DFT results

La2ZrTaGe2 (space group Immm) by HSE06 => calculated bandgap 0.00 eV
SrLaTi2O6 (space group I-42m) by MACE-MPA-0 (machine-learned potential) => min. optical phonon freq. at Γ (imag. as negative) -41.09 cm^-1
LaHfP2 (space group R-3m) by PBEsol (remark: without LO-TO splitting) => maximum zone-center phonon frequency (no LO-TO splitting) 336 cm^-1
Y3ZnGa3Ge2 (space group P-62m) by OFR2 => electronic DOS in a window of about ±0.2 eV centered on the Fermi energy 0.339 states/eV per atom
MnSnF6 (space group R-3) by PBEsol (remark: not the ground state) => heat of formation -2.43 eV atom⁻¹
B19 WIr (space group Pmma), -0.75% biaxial strain in the (010) plane by HSE06 => calculated bandgap 0.00 eV
FeGa3 (space group P42/mnm) by HISS => calculated lowest direct bandgap 1.647 eV
Sr2BiTaO6 (space group Fm-3m) by r2SCAN => heat of formation -2.65 eV atom⁻¹